First-principles data

At the r2SCAN+rVV10 level, orthorhombic NaLiHgBr4 (space group Imma, No. 74) shows a mean Bader basin volume (Na) of 9.0 Å³, a mean Bader basin volume (Li) of 4.0 Å³, a mean Bader basin volume (Hg) of 26.6 Å³ and a mean Bader basin volume (Br) of 38.5 Å³.

According to r2SCAN, orthorhombic RhPt2 (space group Immm, No. 71) has a mean Bader basin volume (Rh) of 13.5 Å³ and a mean Bader basin volume (Pt) of 15.6 Å³.